## GaAl3O6 (Cm)
MACE-MPA-0+D3(BJ) (machine-learned potential) results
atomic volume: 9.5 Å³ per atom